First-principles data

Within revPBE, the (100) surface of BeZnSnGeP4 (I-4) (10.8 Å film) is found to have a VBM depth below vacuum of 4.6 eV.

The neutral copper interstitial (Cu_{i}) in TlYS2 (R-3m, no. 166) (28-atom supercell) was studied in r2SCAN, where its greatest distance moved by any host atom equals 0.590 angstrom.

Within PBE0@PBE, Al2Si2O7(001) surface (C2/c, no. 15) (4.4 Å thick) is found to have an E_vac − E_CBM of 1.6 eV.

fluorite-type Al2Cu(110) surface (4.0 Å thick) was studied in rev-vdW-DF2 (remark: doubtful: it includes the strain energy of another functional's geometry), where its specific surface energy equals 1.4 J/m2.